DFT results

Crystal & System & Method & Result \\
\hline
AlEt2Cl adsorbed on bare Cu(111) & coverage 1.14 per nm², intact & r²SCAN+rVV10 & shortest bond from adsorbate Al to surface Cu 2.60 Å; shortest bond from adsorbate Cl to surface Cu 2.40 Å; largest change in Al-Cl bond length on adsorption 0.170 Å; largest change in Al-C bond length on adsorption 0.047 Å; largest change in C-H bond length on adsorption 0.013 Å \\
Al(iPr-amd)Cl2 adsorbed on Al-terminated θ-CuAl2(001) & iPr-amd: N,N'-diisopropylacetamidinate & rev-vdW-DF2 & shortest bond from adsorbate Al to surface Cu 2.55 Å; shortest bond from adsorbate Al to surface Al 2.81 Å; shortest bond from adsorbate C to surface Al 2.22 Å; shortest bond from adsorbate N to surface Al 1.94 Å; shortest bond from adsorbate Cl to surface Al 2.44 Å; Al-C bond length within the adsorbate 2.54 Å \\